Computed values

r2SCAN+rVV10 gives rhombohedral Cd₃GeBr₈ [R-3m] an energy above hull of 8 meV/atom, a cohesive energy of 2.58 eV/atom and a density of 5.01 g/cm³.

r2SCAN+rVV10 predicts that monoclinic RbSnICl₂ [P2₁/m] has an energy above hull of 15 meV/atom, a cohesive energy of 3.13 eV/atom, a density of 3.83 g/cm³ and a formation energy with spin-orbit coupling of -1.447 eV/atom.